First-principles data

DFT-HSE06 gives PdFeOTe [P4/nmm] (-1% uniaxial strain along [110]) (remark: doubtful: it relaxed to a cell whose proportions differ from the given one's by over 8%) a D(E) averaged from about 0.2 eV below to about 0.2 eV above E<sub>F</sub> of 0.277 states/eV per atom, a spin polarization near the Fermi level of -1.94 %, a largest on-site spin moment of 3.786 μ_B, a ΔE vs. the undeformed cell of 1.262 meV atom⁻¹ and a longitudinal stress in uniaxial tension (+) or compression (−) of -2.393 GPa.
vdW-DF2 gives Sc<sub>2</sub>CF<sub>2</sub> [R-3m, #166] a lowest q = 0 optical phonon frequency ν<sub>opt</sub> (minus sign if imaginary) of 155.6 1/cm.
DFT-r2SCAN gives W<sub>2</sub>TaVC<sub>4</sub> [R-3m, #166] a ρ<sub>calc</sub> of 13.15 g/cm^3, an avg. NN distance r<sub>NN</sub> of 2.160 angstrom, an a of 3.074 angstrom, a lattice parameter c of 29.98 angstrom and a mean bond length between the W site and its 6 nearest neighbours of 2.177 angstrom.
MS-B86bl predicts that Cd<sub>2</sub>CuZnO<sub>4</sub> [P-42m, #111] has a D(E) averaged from about 0.4 eV below to about 0.4 eV above E<sub>F</sub> of 0.224 states/eV per atom, a spin polarization near the Fermi level of -37.65 % and a largest on-site spin moment of 0.651 μ_B.
PET-OMat-S+D3(BJ) (machine-learned potential) gives MgAl<sub>2</sub>SnO<sub>6</sub> [P-3m1, #164] (remark: without LO-TO splitting) a highest optical phonon frequency at Γ of 939 1/cm.
DFT-r2SCAN gives CsNaSeF6 [P312] (-1% biaxial strain in the (0001) plane) a strain perpendicular to the (0001) plane of 1.027 %.
MACE-MPA-0 (machine-learned potential) predicts that Ba<sub>3</sub>OS<sub>2</sub> [P-3m1, #164] (uniaxial strain ∥ [1-100]: +0.8%) has a lowest q = 0 optical phonon frequency ν<sub>opt</sub> (minus sign if imaginary) of 24.01 1/cm.
N12 gives Ba<sub>2</sub>SrAs<sub>2</sub> [P-3m1, #164] a Debye temperature derived from elastic moduli of 168.5 K.